Simulation summary

| Crystal | Space group | Theory | Result |
|---|---|---|---|
| cubic Gd₂Bi₂O₇ | Fd-3m, No. 227 | r²SCAN | states at the Fermi level per eV per atom of its element (Gd 5d) 0.074; states at the Fermi level per eV per atom of its element (Gd 4f) 0.040; states at the Fermi level per eV per atom of its element (Bi 6s) 0.72; states at the Fermi level per eV per atom of its element (Bi 6p) 0.030; states at the Fermi level per eV per atom of its element (O 2p) 0.50 |
| LiAg4Cl7 | Cm | r²SCAN | states at the Fermi level per eV per atom of its element (Ag 4d) 0.71; states at the Fermi level per eV per atom of its element (Cl 3p) 0.54 |
| monoclinic Ni₄Cu₃Zn₂ | C2/m, No. 12 | r²SCAN | states at the Fermi level per eV per atom of its element (Ni 3d) 0.72; states at the Fermi level per eV per atom of its element (Cu 3d) 0.11; states at the Fermi level per eV per atom of its element (Zn 3d) 0.011 |
| orthorhombic YPtGa₂ | Cmcm, No. 63 | r²SCAN | states at the Fermi level per eV per atom of its element (Y 4d) 0.58; states at the Fermi level per eV per atom of its element (Pt 5d) 0.18; states at the Fermi level per eV per atom of its element (Ga 4s) 0.024; states at the Fermi level per eV per atom of its element (Ga 4p) 0.24 |
| trigonal Zr₁₀AuBi₆ | P-31m, No. 162 | r²SCAN | states at the Fermi level per eV per atom of its element (Zr 4d) 0.97; states at the Fermi level per eV per atom of its element (Au 5d) 0.075; states at the Fermi level per eV per atom of its element (Bi 6s) 0.012; states at the Fermi level per eV per atom of its element (Bi 6p) 0.088 |
| trigonal Ni₂InGa₂ | P-3m1, No. 164 | r²SCAN | states at the Fermi level per eV per atom of its element (Ni 3d) 0.37; states at the Fermi level per eV per atom of its element (In 5s) 0.034; states at the Fermi level per eV per atom of its element (In 5p) 0.19; states at the Fermi level per eV per atom of its element (Ga 4s) 0.040; states at the Fermi level per eV per atom of its element (Ga 4p) 0.19 |
| La3Mg2In | P4/mmm | r²SCAN | states at the Fermi level per eV per atom of its element (La 5d) 1.55; states at the Fermi level per eV per atom of its element (La 4f) 0.15; states at the Fermi level per eV per atom of its element (In 5s) 0.036; states at the Fermi level per eV per atom of its element (In 5p) 0.68 |
| monoclinic Au₃Zn₂Ga₂ | C2/m, No. 12 | r²SCAN | states at the Fermi level per eV per atom of its element (Au 5d) 0.085; states at the Fermi level per eV per atom of its element (Zn 3d) 0.006; states at the Fermi level per eV per atom of its element (Ga 4s) 0.13; states at the Fermi level per eV per atom of its element (Ga 4p) 0.35 |
| tetragonal Sr₂YRh₄Sn₃ | P-4m2, No. 115 | r²SCAN | states at the Fermi level per eV per atom of its element (Sr 4d) 0.43; states at the Fermi level per eV per atom of its element (Y 4d) 0.46; states at the Fermi level per eV per atom of its element (Rh 4d) 0.39; states at the Fermi level per eV per atom of its element (Sn 5s) 0.029; states at the Fermi level per eV per atom of its element (Sn 5p) 0.40 |
| tetragonal SrCrCuAs₂ | I-4m2, No. 119 | r²SCAN | states at the Fermi level per eV per atom of its element (Sr 4d) 0.22; states at the Fermi level per eV per atom of its element (Cr 3d) 0.72; states at the Fermi level per eV per atom of its element (Cu 3d) 0.14; states at the Fermi level per eV per atom of its element (As 4s) 0.026; states at the Fermi level per eV per atom of its element (As 4p) 0.33 |
| hexagonal HfMnGe | P-62m, No. 189 | r²SCAN | states at the Fermi level per eV per atom of its element (Hf 5d) 0.48; states at the Fermi level per eV per atom of its element (Mn 3d) 0.45; states at the Fermi level per eV per atom of its element (Ge 4s) 0.009; states at the Fermi level per eV per atom of its element (Ge 4p) 0.17 |
| cubic VNi₇ | Fm-3m, No. 225 | r²SCAN | states at the Fermi level per eV per atom of its element (V 3d) 0.70; states at the Fermi level per eV per atom of its element (Ni 3d) 0.83 |
| tetragonal SrNiIrSn₂ | I-4m2, No. 119 | r²SCAN | states at the Fermi level per eV per atom of its element (Sr 4d) 0.36; states at the Fermi level per eV per atom of its element (Ni 3d) 0.72; states at the Fermi level per eV per atom of its element (Ir 5d) 0.68; states at the Fermi level per eV per atom of its element (Sn 5s) 0.041; states at the Fermi level per eV per atom of its element (Sn 5p) 0.33 |
| tetragonal LaRuSb₂ | P4/nmm, No. 129 | r2SCAN+rVV10 | states at the Fermi level per eV per atom of its element (La 5d) 0.52; states at the Fermi level per eV per atom of its element (La 4f) 0.077; states at the Fermi level per eV per atom of its element (Ru 4d) 0.50; states at the Fermi level per eV per atom of its element (Sb 5s) 0.018; states at the Fermi level per eV per atom of its element (Sb 5p) 0.24 |
| hexagonal ScZrCS | P6₃mc, No. 186 | r²SCAN | states at the Fermi level per eV per atom of its element (Sc 3d) 0.59; states at the Fermi level per eV per atom of its element (Zr 4d) 0.74; states at the Fermi level per eV per atom of its element (C 2p) 0.097; states at the Fermi level per eV per atom of its element (S 3p) 0.071 |
| monoclinic La₂Ag₃Sn₂ | C2/m, No. 12 | r²SCAN | states at the Fermi level per eV per atom of its element (La 5d) 0.94; states at the Fermi level per eV per atom of its element (La 4f) 0.089; states at the Fermi level per eV per atom of its element (Ag 4d) 0.071; states at the Fermi level per eV per atom of its element (Sn 5s) 0.019; states at the Fermi level per eV per atom of its element (Sn 5p) 0.53 |